First-principles data

When In2Ga2SbAs3 [P4mm] is calculated with HISS, the computed band gap is 0.0 eV.
When Ga2Al3Sb5 [C2] is calculated with DD-RSH-CAM, the computed band gap is 1.4 eV.
We ran sX-LDA on SnHfSi2O8 [Cmmm] and found that its computed band gap is 4.5 eV.
When Ba2InPO6 [Fm-3m] (at the lattice parameters of Ba2InSbO6) is calculated with OFR2, the computed band gap is 0.0 eV.
We ran GGA-PBEsol on Ga3In2P4Sb [Cm] (at the lattice parameters of Ga3In2As4Sb) (remark: doubtful: the gap is so narrow that the bands may be crossed or inverted) and found that its computed band gap is 0.0 eV.
When Y2ScInN4 [Cmmm] ((001) in-plane biaxial strain of -1.2%) is calculated with DFT-LDA, the computed band gap is 0.7 eV.
When CsSbS2 [R-3m] is calculated with DD-RSH-CAM, the computed band gap is 1.4 eV.
We ran GW (G0W0 from HSE06) on Na3As-type Na3Sb (at 8 GPa) and found that its computed band gap is 2.2 eV. Experiment gives Na3Sb (α, P63/mmc) at ambient pressure a band gap of 1.1 eV.
When W3Nb [Cmcm] is calculated with r²SCAN, the computed band gap is 0.0 eV.
When Li2AgBiBr6 [R3] ((0001) in-plane biaxial strain of +3%) is calculated with HSE12s, the computed band gap is 3.6 eV.
When LuHfNbO6 [P-31c] is calculated with HSE, the computed band gap is 5.1 eV.
When Ti2MoAl3 [Cmmm] is calculated with N12, the computed band gap is 0.0 eV.
We ran r²SCAN on TaZr3Mo3Al [R3] and found that its computed band gap is 0.0 eV.
When Cd5SSe3Te [R3m] is calculated with HSE, the computed band gap is 0.0 eV.
When CdLa3O [Pm-3m] is calculated with r2SCAN+D3(BJ), the computed band gap is 0.0 eV.
We ran rVV10 on GeF4 [I-43m] (at 4 GPa) and found that its computed band gap is 4.5 eV.
When Sc2GaN3 [C2/c] is calculated with GW (G0W0 from HSE06), the computed band gap is 2.1 eV.
When Ca2Cu3Ga [Cm] is calculated with optB88-vdW, the computed band gap is 0.0 eV.
We ran HSE12s on PdNiGe [P4/nmm] (-0.75% biaxial strain in the (110) plane) and found that its computed band gap is 0.0 eV.
We ran AM05 on Ga3BP4 [R3m] and found that its computed band gap is 0.8 eV.
We ran DSH on beta-Y2Si2O7 [C2/m] and found that its computed band gap is 8.5 eV.
We ran r²SCAN on HfSnSe3Te [P3m1] and found that its computed band gap is 0.0 eV.
When BaCaNi2Si2 [P4mm] is calculated with HSE, the computed band gap is 0.0 eV.
When HfTiSe2Te2 [Pm] (+1.5% biaxial strain in the (100) plane) is calculated with HISS (remark: doubtful), the computed band gap is 0.3 eV.
When CsK3AuCl3 [Pm-3m] ((111) in-plane biaxial strain of -1.5%) is calculated with DFT-LDA, the computed band gap is 3.7 eV.
When rock-salt SrO [Fm-3m] ([001]–[110] shear strain: +2.4%) is calculated with HSE, the computed band gap is 4.7 eV. In experiments on unstrained SrO (Fm-3m), the band gap is 5.8 eV.
When Sc2GaP [Cmcm] (-0.5% biaxial strain in the (001) plane) is calculated with optPBE-vdW, the computed band gap is 0.0 eV.
We ran SCAN+rVV10 on CN6O [Pnma] and found that its computed band gap is 4.0 eV.
We ran revM06 on α-cristobalite GeO2 ((100) in-plane biaxial strain of -1.5%) and found that its computed band gap is 7.6 eV. When unstrained GeO2 (rutile, P42/mnm) is measured, the band gap is 4.68 eV.
We ran GGA-PBEsol on ZrCo2Sb2 [I4/mmm] and found that its computed band gap is 0.0 eV.
We ran r²SCAN on In4Sb3Bi [P-43m] (+4.5% biaxial strain in the (001) plane) and found that its computed band gap is 0.0 eV.
When NiPtSn2 [P-3m1] (at the lattice parameters of NiPtBi2) is calculated with DFT-LDA, the computed band gap is 0.0 eV.